Ni2Fe7 [P-3m1, No. 164] by r2SCAN -> calculated band-gap energy 0.00 eV
GaB3N2As2 [Pmm2, No. 25] by HSEsol -> calculated band-gap energy 0.33 eV